| Crystal | Case | Method | Remark | Result |
|---|---|---|---|---|
| *SiHF → *SiF + *H over Mo(111) | - | r²SCAN+rVV10//rev-vdW-DF2 | not checked against measurements | energy of reaction with all species adsorbed separately -0.28 eV |
| dissociation of adsorbed HCOOH into adsorbed COOH and H on Ru(0001) with 1.3 preadsorbed ethylbenzene molecules per nm² | 1.59 nm² cell, PhEt: ethylbenzene | RPBE//rev-vdW-DF2 | not checked against measurements | energy of reaction with all species adsorbed separately -0.80 eV |
| amorphous HfO2 surface with an OH density of 6.7 nm⁻² | reaction O-H* + Hf(NMe2)4 → O-Hf(NMe2)3* + HNMe2 (Hf(NMe2)4 = tetrakis(dimethylamido)hafnium) at a full inhibitor layer of butylphosphonic acid (bound by BuPO3H2 + OH* → PC4H10O3* + H2O; 3.3 per nm²), less one molecule per cell,, 1.19 nm² cell | HSE06-D3(BJ)//r²SCAN+rVV10 | not checked against measurements; one patch of a glass that a learned potential made; other bonds change too | reaction energy from the separated reactants to the adsorbed products -2.75 eV; ΔE, separated reactants → separated products -2.59 eV |
| a-Si3N4 with 4.3 NH2/nm² and 4.3 NH/nm² | reaction CF3COOH → C2O2F3* + H*, 1.16 nm² cell | optB88-vdW//r²SCAN+rVV10 | not checked against measurements; its edge-sharing tetrahedra may be unusually reactive; one patch of a glass that a learned potential made; the slab has a lower form | reaction energy from the separated reactants to the adsorbed products -1.49 eV |
| the reaction NH3* + I* → NH2* + HI* on Co(0001) | - | optB88-vdW//rev-vdW-DF2 | not checked against measurements | energy of reaction with all species adsorbed separately 2.01 eV |
| amorphous Al2O3 surface with an OH density of 7.2 nm⁻² | reaction MoCl5 → MoCl4* + Cl* at a full inhibitor layer of dichlorodimethylsilane (bound by SiMe2Cl2 + H* → SiC2H6Cl* + HCl; 3.6 per nm²), less one molecule per cell,, 1.11 nm² cell | rev-vdW-DF2//r²SCAN+rVV10 | not checked against measurements; in the adsorbed product the ligand only bridges to the surface; one patch of a glass that a learned potential made; the slab has a lower form | reaction energy from the separated reactants to the adsorbed products 0.05 eV |
| α-cristobalite SiO2(101) with 4.9 F per nm² | etch step (*O)SiF3 + *Si-F → *O-*Si + SiF4(g) (SiF4 leaving, with a neighbour's F; once the site has reacted with 2 HF), 1.63 nm² cell | HSE06-D3(BJ)//r²SCAN+rVV10 | r2SCAN+rVV10 missed its lab check on desorption | ΔE_r for forming the separated products 2.90 eV; energy of the desorbed gaseous product relative to its adsorbed state 0.29 eV |
| amorphous SrTiO3 | reaction Sr-O + H2O → Sr-OH + H-O of one molecule with one Sr-O bond, lowest found in a search over such bonds | PBE0-D3(BJ) on r²SCAN+rVV10 geometries | the same calculation in r2SCAN+rVV10 missed its lab check on reaction energies; a learned potential made the glass; the search is unsure in glasses with a metal; the attacked bond doesn't fully break | reaction energy relative to the gas-phase molecule and the pristine glass (negative = exothermic) -1.26 eV |
| the reaction CHCHCHCHCCHC* → CCHCHCHCCHC* + H* on Rh(111) | - | optB88-vdW//rev-vdW-DF2 | not checked against measurements | energy of reaction with all species adsorbed separately -0.10 eV |
| the reaction CH3NH2* → CH3* + NH2* on Si-terminated MnP-type RhSi(011) (axes b < a < c) | - | optB88-vdW//rev-vdW-DF2 | not checked against measurements | energy of reaction with all species adsorbed separately -0.75 eV |